## MgS2 [Pa-3], +2% biaxial strain in the (001) plane
vdW-DF3-opt2 results
volume: 19.4 Å³/atom